DFT results

r²SCAN+rVV10 gives BaSnAs2 in I-42d a cell volume per atom of 31 Å^3/atom.
r²SCAN+rVV10 predicts that TbPbSn2 in P4/mmm has a cell volume per atom of 26 Å^3/atom.